First-principles data

* clean Cu(111) single-crystal surface, ordered monolayer of the carboxylic acid C13H10O2 (R-COOH → RCOO* + ½ H2, R = biphenyl-4-yl), 1-molecule cell, 3.64 molecules/nm²: rev-vdW-DF2 average number of molecule–surface bonds 2 per molecule, average adsorbate–substrate bond length d(O–Cu) 2.01 angstrom